Hafnium on the zirconium site in monoclinic Rb₂ZrCl₂I₄ in #12 (1 in every 4 substituted) was studied in DFT-r2SCAN, where its energy of substitution equals 0.1 eV.
A neutral copper monovacancy in cubic V₆RhCu in #200 (32-atom simulation cell) was studied in DFT-r2SCAN, where its near-Fermi-level density of states (DOS, window half-width ≈ 0.4 eV) equals 1.037 states/eV per atom.
Within rev-vdW-DF2, tantalum on the titanium site (site 2 of 3) in monoclinic MgTi₅Ni₆ in #12 (1 in every 10 substituted) is found to have a near-Fermi-level density of states (DOS, window half-width ≈ 0.4 eV) of 1.032 states/eV per atom.
the orthorhombic Sr₂Pd₂Al(1 0 0) surface in #43 (5.1 Å thick film) was studied in optB88-vdW (remark: doubtful: it includes the strain energy of another functional's geometry), where its E_surf equals 0.9 J m⁻².
A neutral selenium monovacancy (next to 3 Mg and 3 Pb) in triclinic MgPbSe₂ in #2 (32-atom simulation cell) was studied in DFT-HSE06, where its calculated largest gap near E_F equals 0.527 eV and its calculated electronic gap between occupied and empty levels equals 0.448 eV.
Within r2SCAN+D3(BJ)-ATM, hexagonal Mg₄IrPdGe₂ in #187 is found to have a near-Fermi-level density of states (DOS, window half-width ≈ 0.4 eV) of 0.172 states/eV per atom.
Within SOGGA11, palladium on the indium site in Ti₂InN MAX phase (1 in every 8 substituted) is found to have an energy of substitution of -0.6 eV.
Within DFT-r2SCAN, tetragonal VCr₂ in #139 is found to have an average volume per atom of 12 Å3/atom.
Within r2SCAN+D3(BJ), the orthorhombic Sc₂TiO₅(0 0 1) surface in #63 (10.0 Å thick film) is found to have an ionization energy of 7.7 eV.
tetragonal YAu₂Ga₂ in #139 was studied in PET-MAD-S 1.6 (machine-learned potential), where its average volume per atom equals 20 Å3/atom.
Within DFT-r2SCAN, cubic Ti₄GaS₈ in #216 is found to have an average volume per atom of 19 Å3/atom.
Within r2SCAN+SOC, Pd substituting for Pt in Pt2Al in Fm-3m (1 in 16) is found to have a near-Fermi-level density of states (DOS, window half-width ≈ 0.4 eV) of 0.294 states/eV per atom.